r²SCAN+rVV10 predicts that BiInS2 in No. 160 has a widest phonon gap of 0 cm-1.